Relaxed structures from a DFT study of Fe on Si's site at the Si core of the basal 30° Shockley partial in SiC (P63mc)

They can include metastable forms and reference structures, such as a clean host or a free molecule. Learned potentials proposed many of the starting structures, and made any amorphous part.

The defect in the perfect supercell (C448FeSi447, charge -1, net moment 5 μB), relaxed in r2SCAN:
896
Lattice="18.6574 -20.1532 -1.5388 18.6574 20.1532 1.5388 0 0 12.3107" pbc="T T T"
Si 17.771 -17.634 0
C 17.768 -15.735 0
Si 15.993 -15.116 0
Si 21.323 -15.116 0
C 15.991 -13.226 0
C 21.323 -13.225 0
Si 14.215 -12.596 0
Si 19.546 -12.596 0
Si 24.876 -12.596 0
C 14.215 -10.701 0
C 19.546 -10.7 0
C 24.877 -10.701 0
Si 10.661 -10.078 0
Si 15.992 -10.078 0
Si 21.323 -10.078 0
Si 26.653 -10.078 0
C 10.662 -8.19 0
C 15.992 -8.189 0
C 21.323 -8.188 0
C 26.653 -8.189 0
Si 7.107 -7.558 0
Si 12.438 -7.558 0
Si 17.769 -7.558 0
Si 23.1 -7.558 0
Si 28.431 -7.558 0
C 7.113 -5.665 -0.001
C 12.44 -5.664 0
C 17.77 -5.663 0
C 23.099 -5.663 0
C 28.429 -5.664 0
Si 5.332 -5.038 0.002
Si 10.662 -5.04 0
Si 15.992 -5.04 0
Si 21.323 -5.04 0
Si 26.654 -5.04 0
Si 31.986 -5.039 0
C 5.351 -3.15 -0.011
C 10.665 -3.151 0
C 15.993 -3.151 0
C 21.322 -3.151 0
C 26.651 -3.151 0
C 31.98 -3.151 0
Si 3.56 -2.525 0.008
Si 8.886 -2.521 0
Si 14.216 -2.52 0
Si 19.546 -2.52 0
Si 24.876 -2.52 0
Si 30.207 -2.52 0
C 3.558 -0.624 0.001
C 8.887 -0.625 0
C 14.216 -0.625 0
C 19.546 -0.626 0
C 24.875 -0.625 0
C 30.205 -0.625 0
C 35.537 -0.624 -0.002
Si 0.004 0.005 0.007
Si 5.327 -0.003 0.001
Si 10.661 -0.002 0
Si 15.992 -0.002 0
Si 21.323 -0.001 0
Si 26.653 -0.002 0
Si 31.986 -0.003 0
C 18.602 16.966 1.448
C 18.651 -18.249 1.548
Si 20.433 -17.634 1.537
C 15.103 -15.739 1.539
C 20.434 -15.735 1.539
Si 18.657 -15.116 1.54
C 13.326 -13.227 1.539
C 18.657 -13.225 1.539
C 23.989 -13.225 1.539
Si 16.88 -12.596 1.539
Si 22.211 -12.596 1.539
C 11.55 -10.702 1.539
C 16.88 -10.7 1.539
C 22.211 -10.7 1.539
Si 13.326 -10.078 1.539
Si 18.657 -10.078 1.539
Si 23.988 -10.078 1.539
C 7.997 -8.191 1.539
C 13.327 -8.189 1.539
C 18.658 -8.188 1.539
C 23.988 -8.189 1.539
C 29.318 -8.189 1.539
Si 9.773 -7.558 1.539
Si 15.104 -7.558 1.539
Si 20.434 -7.558 1.539
Si 25.765 -7.558 1.539
C 9.776 -5.664 1.539
C 15.105 -5.663 1.539
C 20.434 -5.663 1.539
C 25.764 -5.663 1.539
C 31.094 -5.664 1.539
Si 7.997 -5.04 1.539
Si 13.327 -5.04 1.539
Si 18.658 -5.04 1.539
Si 23.988 -5.04 1.539
Si 29.32 -5.039 1.539
C 8.002 -3.151 1.539
C 13.329 -3.151 1.539
C 18.658 -3.151 1.539
C 23.987 -3.151 1.539
C 29.316 -3.151 1.539
Si 6.22 -2.522 1.539
Si 11.551 -2.52 1.539
Si 16.881 -2.52 1.539
Si 22.211 -2.52 1.539
Si 27.542 -2.52 1.539
Si 32.877 -2.521 1.539
C 6.222 -0.625 1.539
C 11.551 -0.625 1.539
C 16.881 -0.625 1.539
C 22.211 -0.625 1.539
C 27.54 -0.625 1.539
C 32.871 -0.625 1.539
C 0.889 -0.517 1.539
Si 2.658 0.005 1.539
Si 7.994 -0.003 1.539
Si 13.327 -0.002 1.539
Si 18.657 -0.001 1.539
Si 23.988 -0.001 1.539
Si 29.319 -0.002 1.539
Si 34.655 -0.007 1.539
C 2.677 1.904 1.539
C 7.998 1.888 1.539
C 13.328 1.887 1.539
C 18.658 1.887 1.539
C 23.988 1.887 1.539
C 29.318 1.887 1.539
C 34.649 1.888 1.539
Si 4.444 2.524 1.539
Si 9.772 2.518 1.539
Si 15.104 2.518 1.539
Si 20.434 2.519 1.539
Si 25.765 2.518 1.539
Si 31.097 2.517 1.539
C 4.447 4.42 1.539
C 9.774 4.413 1.539
C 15.104 4.412 1.539
C 20.434 4.412 1.539
C 25.765 4.413 1.539
C 31.095 4.413 1.539
Si 7.996 5.037 1.539
Si 13.327 5.037 1.539
Si 18.657 5.037 1.539
Si 23.988 5.037 1.539
Si 29.319 5.036 1.539
C 7.996 6.926 1.539
C 13.327 6.925 1.539
C 18.657 6.924 1.539
C 23.988 6.925 1.539
C 29.318 6.926 1.539
Si 11.55 7.557 1.539
Si 16.881 7.557 1.539
Si 22.211 7.557 1.539
Si 27.542 7.557 1.539
C 16.88 9.45 1.539
C 22.212 9.45 1.539
C 11.549 9.451 1.539
C 27.542 9.451 1.539
Si 13.327 10.076 1.539
Si 18.658 10.078 1.539
Si 23.988 10.075 1.538
C 13.326 11.963 1.539
C 18.657 11.961 1.538
C 23.991 11.959 1.537
Si 15.105 12.597 1.539
Si 20.434 12.601 1.539
C 15.102 14.489 1.539
C 20.434 14.489 1.539
Si 18.653 15.122 1.532
Si 16.885 17.628 1.531
Si 17.768 -17.629 3.08
C 17.766 -15.733 3.081
Si 15.991 -15.115 3.079
Si 21.322 -15.116 3.077
C 15.991 -13.225 3.078
C 21.323 -13.225 3.078
Si 14.215 -12.596 3.078
Si 19.546 -12.596 3.078
Si 24.877 -12.596 3.078
C 14.215 -10.701 3.078
C 19.546 -10.7 3.078
C 24.877 -10.701 3.078
Si 10.661 -10.078 3.078
Si 15.992 -10.078 3.078
Si 21.323 -10.078 3.078
Si 26.653 -10.078 3.078
C 10.662 -8.19 3.078
C 15.992 -8.189 3.078
C 21.323 -8.188 3.078
C 26.653 -8.189 3.078
Si 7.107 -7.558 3.078
Si 12.438 -7.558 3.078
Si 17.769 -7.558 3.078
Si 23.1 -7.558 3.078
Si 28.431 -7.558 3.078
C 7.113 -5.665 3.079
C 12.44 -5.664 3.078
C 17.77 -5.663 3.078
C 23.099 -5.663 3.078
C 28.429 -5.664 3.078
Si 5.332 -5.038 3.076
Si 10.662 -5.04 3.078
Si 15.992 -5.04 3.078
Si 21.323 -5.04 3.078
Si 26.654 -5.04 3.078
Si 31.986 -5.039 3.078
C 5.351 -3.15 3.088
C 10.665 -3.151 3.078
C 15.993 -3.151 3.078
C 21.322 -3.151 3.077
C 26.651 -3.151 3.078
C 31.98 -3.151 3.078
Si 3.56 -2.525 3.07
Si 8.886 -2.521 3.078
Si 14.216 -2.52 3.078
Si 19.546 -2.52 3.078
Si 24.876 -2.52 3.078
Si 30.207 -2.52 3.078
C 3.557 -0.624 3.077
C 8.887 -0.625 3.078
C 14.216 -0.625 3.078
C 19.546 -0.625 3.078
C 24.875 -0.625 3.078
C 30.205 -0.625 3.078
C 35.536 -0.624 3.08
Si 0.004 0.005 3.071
Si 5.327 -0.003 3.077
Si 10.661 -0.002 3.078
Si 15.992 -0.002 3.078
Si 21.323 -0.001 3.078
Si 26.653 -0.002 3.078
Si 31.986 -0.003 3.077
C 5.334 1.889 3.078
C 10.663 1.887 3.078
C 15.993 1.887 3.078
C 21.323 1.887 3.078
C 26.653 1.887 3.078
C 31.983 1.888 3.078
Si 7.107 2.518 3.078
Si 12.438 2.518 3.078
Si 17.769 2.518 3.078
Si 23.1 2.518 3.078
Si 28.431 2.518 3.078
Si 33.763 2.517 3.078
C 7.109 4.414 3.078
C 12.439 4.413 3.078
C 17.769 4.412 3.078
C 23.1 4.412 3.078
C 28.43 4.413 3.078
Si 5.331 5.038 3.078
Si 10.661 5.037 3.078
Si 15.992 5.037 3.078
Si 21.323 5.037 3.078
Si 26.654 5.037 3.078
Si 31.985 5.036 3.078
C 10.662 6.925 3.078
C 15.992 6.924 3.078
C 21.323 6.924 3.078
C 26.653 6.925 3.078
Si 8.884 7.557 3.078
Si 14.215 7.557 3.078
Si 19.546 7.558 3.078
Si 24.877 7.557 3.078
Si 30.207 7.556 3.078
C 19.546 9.45 3.078
C 24.877 9.45 3.078
C 8.884 9.452 3.078
C 14.215 9.45 3.078
Si 10.662 10.075 3.078
Si 15.993 10.077 3.078
Si 21.323 10.078 3.078
Si 26.653 10.075 3.078
C 15.992 11.962 3.078
C 21.324 11.962 3.078
Si 12.439 12.596 3.078
Si 17.77 12.6 3.078
Si 23.104 12.592 3.078
C 17.768 14.488 3.078
C 23.112 14.474 3.078
Si 15.997 15.118 3.078
Si 21.331 15.122 3.078
C 15.989 17.003 3.078
C 21.434 16.966 3.078
Fe 19.547 17.634 3.078
C 18.656 -18.263 4.618
Si 20.433 -17.637 4.615
C 15.102 -15.739 4.617
C 20.434 -15.738 4.616
Si 18.657 -15.115 4.617
C 13.326 -13.227 4.617
C 18.658 -13.224 4.617
C 23.988 -13.227 4.617
Si 16.881 -12.596 4.617
Si 22.211 -12.597 4.617
C 11.55 -10.702 4.617
C 16.881 -10.7 4.617
C 22.211 -10.701 4.617
Si 13.327 -10.078 4.617
Si 18.658 -10.078 4.617
Si 23.988 -10.078 4.617
C 7.997 -8.19 4.617
C 13.327 -8.189 4.617
C 18.658 -8.188 4.616
C 23.988 -8.189 4.617
C 29.318 -8.19 4.617
Si 9.773 -7.558 4.617
Si 15.104 -7.558 4.617
Si 20.434 -7.558 4.617
Si 25.765 -7.558 4.616
C 9.776 -5.664 4.617
C 15.105 -5.663 4.617
C 20.434 -5.663 4.616
C 25.764 -5.663 4.616
C 31.093 -5.664 4.617
Si 7.997 -5.039 4.617
Si 13.327 -5.04 4.617
Si 18.658 -5.04 4.616
Si 23.988 -5.04 4.616
Si 29.319 -5.039 4.616
C 8.005 -3.151 4.62
C 13.329 -3.151 4.617
C 18.658 -3.151 4.616
C 23.987 -3.151 4.616
C 29.315 -3.151 4.616
Si 6.226 -2.521 4.619
Si 11.551 -2.52 4.617
Si 16.881 -2.52 4.617
Si 22.211 -2.52 4.616
Si 27.541 -2.52 4.616
Si 32.867 -2.521 4.621
C 0.887 -0.624 4.617
C 6.223 -0.624 4.618
C 11.552 -0.625 4.617
C 16.881 -0.625 4.617
C 22.211 -0.625 4.616
C 27.54 -0.625 4.617
C 32.869 -0.624 4.618
Si 2.663 -0.007 4.612
Si 7.996 -0.002 4.617
Si 13.327 -0.002 4.617
Si 18.658 -0.001 4.617
Si 23.988 -0.001 4.616
Si 29.319 -0.002 4.617
Si 34.652 -0.004 4.615
C 2.665 1.888 4.616
C 7.998 1.888 4.617
C 13.328 1.887 4.617
C 18.658 1.887 4.617
C 23.988 1.887 4.616
C 29.318 1.887 4.617
C 34.647 1.89 4.618
Si 4.44 2.517 4.615
Si 9.773 2.518 4.617
Si 15.104 2.518 4.617
Si 20.434 2.519 4.617
Si 25.765 2.518 4.617
Si 31.097 2.517 4.616
C 4.443 4.415 4.616
C 9.774 4.413 4.617
C 15.104 4.412 4.617
C 20.434 4.412 4.617
C 25.765 4.413 4.617
C 31.095 4.413 4.617
Si 7.996 5.036 4.617
Si 13.327 5.037 4.617
Si 18.657 5.037 4.617
Si 23.988 5.037 4.617
Si 29.319 5.036 4.617
C 7.997 6.926 4.617
C 13.327 6.924 4.617
C 18.657 6.924 4.617
C 23.988 6.925 4.617
C 29.318 6.926 4.617
Si 11.55 7.557 4.617
Si 16.881 7.557 4.617
Si 22.211 7.557 4.617
Si 27.542 7.557 4.617
C 16.88 9.45 4.617
C 22.212 9.45 4.617
C 11.55 9.451 4.617
C 27.542 9.451 4.617
Si 13.327 10.076 4.617
Si 18.658 10.078 4.616
Si 23.988 10.075 4.617
C 13.326 11.963 4.617
C 18.657 11.961 4.617
C 23.991 11.959 4.619
Si 15.105 12.596 4.617
Si 20.434 12.601 4.616
C 15.102 14.489 4.617
C 20.434 14.489 4.616
Si 18.652 15.122 4.623
Si 16.884 17.628 4.625
C 18.602 16.966 4.708
Si 17.77 -17.636 6.155
C 17.768 -15.738 6.155
Si 15.992 -15.117 6.155
Si 21.322 -15.117 6.155
C 15.992 -13.226 6.155
C 21.323 -13.226 6.155
Si 14.215 -12.597 6.155
Si 19.546 -12.595 6.155
Si 24.876 -12.597 6.155
C 14.215 -10.701 6.155
C 19.546 -10.7 6.155
C 24.876 -10.701 6.155
Si 10.661 -10.078 6.155
Si 15.992 -10.078 6.155
Si 21.323 -10.078 6.155
Si 26.653 -10.078 6.155
C 10.662 -8.19 6.156
C 15.992 -8.189 6.155
C 21.323 -8.188 6.155
C 26.653 -8.189 6.155
Si 7.107 -7.557 6.155
Si 12.438 -7.558 6.155
Si 17.769 -7.558 6.155
Si 23.1 -7.558 6.155
Si 28.43 -7.558 6.155
C 7.109 -5.663 6.155
C 12.44 -5.663 6.156
C 17.77 -5.663 6.155
C 23.099 -5.663 6.155
C 28.428 -5.664 6.155
Si 5.329 -5.038 6.154
Si 10.662 -5.04 6.156
Si 15.993 -5.04 6.155
Si 21.323 -5.04 6.155
Si 26.653 -5.04 6.155
Si 31.983 -5.039 6.156
C 5.334 -3.15 6.156
C 10.666 -3.151 6.156
C 15.994 -3.151 6.155
C 21.322 -3.151 6.155
C 26.651 -3.151 6.155
C 31.974 -3.151 6.158
Si 3.551 -2.521 6.152
Si 8.888 -2.52 6.157
Si 14.216 -2.52 6.155
Si 19.546 -2.52 6.155
Si 24.876 -2.52 6.155
Si 30.204 -2.52 6.157
C 3.555 -0.624 6.155
C 8.887 -0.625 6.156
C 14.216 -0.625 6.155
C 19.546 -0.625 6.155
C 24.875 -0.625 6.155
C 30.204 -0.625 6.156
C 35.537 -0.625 6.156
Si 0.002 -0.004 6.153
Si 5.329 -0.003 6.155
Si 10.662 -0.002 6.156
Si 15.992 -0.002 6.155
Si 21.323 -0.001 6.155
Si 26.653 -0.002 6.155
Si 31.984 -0.002 6.155
C 5.331 1.888 6.155
C 10.663 1.887 6.156
C 15.993 1.887 6.155
C 21.323 1.887 6.155
C 26.652 1.887 6.155
C 31.982 1.888 6.156
Si 7.106 2.517 6.155
Si 12.438 2.518 6.155
Si 17.769 2.518 6.155
Si 23.1 2.518 6.155
Si 28.43 2.518 6.155
Si 33.761 2.517 6.155
C 7.108 4.414 6.155
C 12.439 4.413 6.155
C 17.769 4.412 6.155
C 23.1 4.412 6.155
C 28.43 4.413 6.155
Si 5.33 5.036 6.155
Si 10.661 5.037 6.155
Si 15.992 5.037 6.155
Si 21.323 5.037 6.155
Si 26.654 5.037 6.155
Si 31.984 5.036 6.156
C 10.662 6.925 6.155
C 15.992 6.924 6.155
C 21.323 6.924 6.155
C 26.653 6.925 6.155
Si 8.884 7.556 6.155
Si 14.215 7.556 6.155
Si 19.546 7.557 6.155
Si 24.877 7.557 6.156
Si 30.207 7.557 6.155
C 14.214 9.449 6.155
C 19.546 9.449 6.155
C 24.877 9.45 6.156
C 8.884 9.451 6.155
Si 10.662 10.075 6.155
Si 15.992 10.075 6.155
Si 21.323 10.077 6.155
Si 26.653 10.076 6.156
C 15.989 11.959 6.156
C 21.323 11.963 6.155
Si 12.439 12.596 6.155
Si 17.767 12.592 6.159
Si 23.099 12.597 6.154
C 17.762 14.473 6.164
C 23.101 14.49 6.155
Si 15.992 15.115 6.157
Si 21.32 15.119 6.151
C 15.972 17.002 6.164
C 21.324 17.004 6.155
Si 19.535 17.628 6.153
C 18.656 -18.263 7.693
Si 20.433 -17.637 7.695
C 15.102 -15.739 7.694
C 20.434 -15.738 7.694
Si 18.657 -15.115 7.693
C 13.326 -13.227 7.694
C 18.658 -13.224 7.694
C 23.988 -13.227 7.694
Si 16.881 -12.596 7.694
Si 22.211 -12.597 7.694
C 11.55 -10.702 7.694
C 16.881 -10.7 7.694
C 22.211 -10.701 7.694
Si 13.327 -10.078 7.694
Si 18.658 -10.078 7.694
Si 23.988 -10.078 7.694
C 7.997 -8.189 7.694
C 13.328 -8.189 7.694
C 18.658 -8.188 7.694
C 23.988 -8.189 7.694
C 29.317 -8.19 7.694
Si 9.773 -7.558 7.694
Si 15.104 -7.558 7.694
Si 20.434 -7.558 7.694
Si 25.765 -7.558 7.694
C 9.775 -5.663 7.694
C 15.105 -5.663 7.694
C 20.434 -5.663 7.694
C 25.764 -5.663 7.694
C 31.091 -5.665 7.694
Si 7.996 -5.039 7.694
Si 13.328 -5.04 7.694
Si 18.658 -5.04 7.694
Si 23.988 -5.04 7.694
Si 29.317 -5.04 7.694
C 8 -3.15 7.694
C 13.33 -3.151 7.694
C 18.658 -3.151 7.694
C 23.987 -3.151 7.694
C 29.312 -3.151 7.694
Si 6.219 -2.52 7.694
Si 11.553 -2.52 7.694
Si 16.881 -2.52 7.694
Si 22.211 -2.52 7.694
Si 27.539 -2.52 7.694
Si 32.87 -2.522 7.694
C 0.888 -0.623 7.694
C 6.221 -0.624 7.694
C 11.552 -0.625 7.694
C 16.881 -0.625 7.694
C 22.211 -0.625 7.694
C 27.539 -0.625 7.694
C 32.87 -0.625 7.694
Si 2.665 -0.004 7.694
Si 7.995 -0.002 7.694
Si 13.327 -0.002 7.694
Si 18.657 -0.001 7.694
Si 23.988 -0.001 7.694
Si 29.318 -0.002 7.694
Si 34.651 -0.004 7.694
C 2.665 1.888 7.694
C 7.997 1.888 7.694
C 13.328 1.887 7.694
C 18.658 1.887 7.694
C 23.988 1.887 7.694
C 29.317 1.888 7.694
C 34.648 1.888 7.694
Si 4.441 2.517 7.694
Si 9.772 2.518 7.694
Si 15.104 2.518 7.694
Si 20.434 2.518 7.694
Si 25.765 2.518 7.694
Si 31.096 2.518 7.694
C 4.442 4.414 7.694
C 9.773 4.413 7.694
C 15.104 4.412 7.694
C 20.434 4.412 7.694
C 25.765 4.413 7.694
C 31.094 4.414 7.694
Si 7.995 5.036 7.694
Si 13.327 5.037 7.694
Si 18.657 5.037 7.694
Si 23.988 5.037 7.694
Si 29.319 5.037 7.694
C 7.996 6.926 7.694
C 13.327 6.924 7.694
C 18.657 6.924 7.694
C 23.988 6.925 7.694
C 29.318 6.926 7.694
Si 11.55 7.557 7.694
Si 16.881 7.557 7.694
Si 22.211 7.557 7.694
Si 27.542 7.557 7.694
C 16.88 9.449 7.694
C 11.549 9.451 7.694
C 22.212 9.45 7.694
C 27.542 9.451 7.694
Si 13.327 10.075 7.694
Si 18.658 10.075 7.695
Si 23.988 10.077 7.694
C 13.325 11.962 7.694
C 18.658 11.958 7.696
C 23.989 11.964 7.694
Si 15.104 12.595 7.694
Si 20.434 12.597 7.694
C 15.099 14.487 7.696
C 20.434 14.489 7.694
Si 18.654 15.116 7.694
C 18.657 17.003 7.707
Si 16.88 17.63 7.694
Si 17.768 -17.629 9.231
C 17.766 -15.733 9.23
Si 15.991 -15.115 9.232
Si 21.322 -15.116 9.233
C 15.991 -13.225 9.233
C 21.323 -13.225 9.233
Si 14.215 -12.596 9.233
Si 19.546 -12.596 9.233
Si 24.876 -12.596 9.233
C 14.215 -10.701 9.233
C 19.546 -10.7 9.233
C 24.877 -10.701 9.233
Si 10.661 -10.078 9.233
Si 15.992 -10.078 9.233
Si 21.323 -10.078 9.233
Si 26.653 -10.078 9.233
C 10.662 -8.19 9.233
C 15.992 -8.189 9.233
C 21.323 -8.188 9.233
C 26.653 -8.189 9.233
Si 7.107 -7.557 9.233
Si 12.438 -7.558 9.233
Si 17.769 -7.558 9.233
Si 23.1 -7.558 9.233
Si 28.43 -7.558 9.233
C 7.109 -5.663 9.233
C 12.44 -5.664 9.233
C 17.77 -5.663 9.233
C 23.099 -5.663 9.233
C 28.428 -5.664 9.233
Si 5.329 -5.038 9.234
Si 10.662 -5.04 9.233
Si 15.993 -5.04 9.233
Si 21.323 -5.04 9.233
Si 26.653 -5.04 9.233
Si 31.983 -5.039 9.232
C 5.334 -3.15 9.232
C 10.666 -3.151 9.232
C 15.994 -3.151 9.233
C 21.322 -3.151 9.233
C 26.651 -3.151 9.233
C 31.974 -3.151 9.23
Si 3.552 -2.521 9.236
Si 8.888 -2.52 9.232
Si 14.216 -2.52 9.233
Si 19.546 -2.52 9.233
Si 24.876 -2.52 9.233
Si 30.203 -2.52 9.232
C 3.555 -0.624 9.233
C 8.887 -0.625 9.233
C 14.216 -0.625 9.233
C 19.546 -0.626 9.233
C 24.875 -0.625 9.233
C 30.204 -0.625 9.233
C 35.537 -0.625 9.233
Si 0.002 -0.004 9.236
Si 5.329 -0.003 9.234
Si 10.662 -0.002 9.233
Si 15.992 -0.002 9.233
Si 21.323 -0.001 9.233
Si 26.653 -0.002 9.233
Si 31.984 -0.002 9.233
C 5.331 1.888 9.233
C 10.663 1.887 9.233
C 15.993 1.887 9.233
C 21.323 1.887 9.233
C 26.652 1.887 9.233
C 31.982 1.888 9.233
Si 7.106 2.517 9.233
Si 12.438 2.518 9.233
Si 17.769 2.518 9.233
Si 23.1 2.518 9.233
Si 28.43 2.518 9.233
Si 33.761 2.517 9.233
C 7.108 4.414 9.233
C 12.439 4.413 9.233
C 17.769 4.412 9.233
C 23.1 4.412 9.233
C 28.43 4.413 9.233
Si 5.33 5.036 9.233
Si 10.661 5.036 9.233
Si 15.992 5.037 9.233
Si 21.323 5.037 9.233
Si 26.653 5.037 9.233
Si 31.984 5.036 9.233
C 10.662 6.925 9.233
C 15.992 6.924 9.233
C 21.323 6.924 9.233
C 26.653 6.925 9.233
Si 8.884 7.556 9.233
Si 14.215 7.557 9.233
Si 19.546 7.556 9.233
Si 24.876 7.557 9.233
Si 30.207 7.557 9.233
C 14.215 9.45 9.233
C 19.547 9.448 9.233
C 8.884 9.451 9.233
C 24.877 9.451 9.233
Si 10.661 10.075 9.233
Si 15.993 10.075 9.233
Si 21.323 10.077 9.233
Si 26.653 10.076 9.233
C 15.991 11.961 9.233
C 21.323 11.963 9.233
Si 12.438 12.595 9.233
Si 17.77 12.595 9.233
Si 23.099 12.597 9.233
C 17.767 14.486 9.233
C 23.1 14.49 9.233
Si 15.991 15.113 9.233
Si 21.32 15.116 9.233
C 15.987 17.001 9.233
C 21.325 17.004 9.233
Si 19.543 17.632 9.233
C 18.651 -18.249 10.762
Si 20.433 -17.634 10.774
C 15.103 -15.739 10.772
C 20.434 -15.735 10.771
Si 18.657 -15.116 10.771
C 13.326 -13.227 10.772
C 18.657 -13.225 10.772
C 23.989 -13.225 10.771
Si 16.88 -12.596 10.772
Si 22.211 -12.596 10.772
C 11.55 -10.702 10.772
C 16.88 -10.7 10.772
C 22.211 -10.7 10.772
Si 13.327 -10.078 10.772
Si 18.657 -10.078 10.772
Si 23.988 -10.078 10.772
C 7.997 -8.19 10.771
C 13.327 -8.189 10.772
C 18.658 -8.188 10.772
C 23.988 -8.189 10.772
C 29.318 -8.19 10.772
Si 9.773 -7.558 10.772
Si 15.104 -7.558 10.772
Si 20.434 -7.558 10.772
Si 25.765 -7.558 10.772
C 9.776 -5.664 10.771
C 15.105 -5.663 10.772
C 20.434 -5.663 10.772
C 25.764 -5.663 10.772
C 31.093 -5.664 10.772
Si 7.997 -5.039 10.771
Si 13.327 -5.04 10.772
Si 18.658 -5.04 10.772
Si 23.988 -5.04 10.772
Si 29.319 -5.039 10.772
C 8.005 -3.151 10.768
C 13.329 -3.151 10.772
C 18.658 -3.151 10.772
C 23.987 -3.151 10.772
C 29.315 -3.151 10.772
Si 6.226 -2.521 10.77
Si 11.551 -2.52 10.772
Si 16.881 -2.52 10.772
Si 22.211 -2.52 10.772
Si 27.541 -2.52 10.772
Si 32.867 -2.521 10.768
C 0.887 -0.624 10.771
C 6.223 -0.624 10.771
C 11.552 -0.625 10.772
C 16.881 -0.625 10.772
C 22.211 -0.625 10.772
C 27.54 -0.625 10.772
C 32.869 -0.624 10.771
Si 2.663 -0.007 10.777
Si 7.995 -0.002 10.772
Si 13.327 -0.002 10.772
Si 18.657 -0.001 10.772
Si 23.988 -0.001 10.772
Si 29.319 -0.002 10.772
Si 34.652 -0.004 10.774
C 2.665 1.888 10.772
C 7.998 1.888 10.771
C 13.328 1.887 10.772
C 18.658 1.887 10.772
C 23.988 1.887 10.772
C 29.318 1.887 10.772
C 34.647 1.89 10.77
Si 4.44 2.517 10.773
Si 9.773 2.518 10.772
Si 15.104 2.518 10.772
Si 20.434 2.518 10.772
Si 25.765 2.518 10.772
Si 31.097 2.517 10.772
C 4.443 4.415 10.772
C 9.774 4.413 10.772
C 15.104 4.412 10.772
C 20.434 4.412 10.772
C 25.765 4.413 10.772
C 31.095 4.413 10.772
Si 7.996 5.036 10.772
Si 13.327 5.037 10.772
Si 18.658 5.037 10.772
Si 23.988 5.037 10.772
Si 29.319 5.036 10.772
C 7.996 6.926 10.772
C 13.327 6.924 10.772
C 18.657 6.924 10.772
C 23.988 6.925 10.772
C 29.318 6.926 10.772
Si 11.55 7.556 10.772
Si 16.881 7.557 10.772
Si 22.211 7.557 10.772
Si 27.542 7.557 10.772
C 16.88 9.449 10.772
C 11.549 9.451 10.772
C 22.212 9.45 10.772
C 27.542 9.451 10.772
Si 13.327 10.075 10.772
Si 18.658 10.075 10.771
Si 23.988 10.077 10.772
C 13.325 11.962 10.772
C 18.658 11.958 10.77
C 23.989 11.964 10.772
Si 15.104 12.595 10.772
Si 20.434 12.597 10.773
C 15.099 14.487 10.771
C 20.434 14.489 10.772
Si 18.654 15.116 10.773
C 18.657 17.003 10.759
Si 16.88 17.63 10.773
C 5.334 1.889 12.311
C 10.663 1.887 12.311
C 15.993 1.887 12.311
C 21.323 1.887 12.311
C 26.653 1.887 12.311
C 31.983 1.888 12.311
Si 7.107 2.518 12.31
Si 12.438 2.518 12.311
Si 17.769 2.518 12.311
Si 23.1 2.518 12.311
Si 28.431 2.518 12.311
Si 33.763 2.517 12.311
C 7.109 4.414 12.31
C 12.439 4.413 12.311
C 17.769 4.412 12.311
C 23.1 4.412 12.311
C 28.43 4.413 12.311
Si 5.331 5.038 12.31
Si 10.661 5.037 12.311
Si 15.992 5.037 12.311
Si 21.323 5.037 12.311
Si 26.654 5.037 12.311
Si 31.985 5.036 12.311
C 10.662 6.925 12.311
C 15.992 6.924 12.311
C 21.323 6.924 12.311
C 26.653 6.925 12.311
Si 8.884 7.556 12.311
Si 14.215 7.556 12.311
Si 19.546 7.557 12.311
Si 24.877 7.557 12.31
Si 30.207 7.556 12.311
C 14.214 9.449 12.311
C 19.546 9.449 12.311
C 24.877 9.45 12.31
C 8.884 9.451 12.311
Si 10.662 10.075 12.311
Si 15.992 10.075 12.311
Si 21.323 10.077 12.311
Si 26.653 10.075 12.31
C 15.989 11.959 12.31
C 21.323 11.962 12.311
Si 12.439 12.596 12.311
Si 17.767 12.592 12.308
Si 23.099 12.597 12.312
C 17.762 14.473 12.303
C 23.101 14.49 12.311
Si 15.993 15.115 12.309
Si 21.32 15.119 12.315
C 15.972 17.002 12.302
C 21.325 17.004 12.31
Si 19.536 17.628 12.313
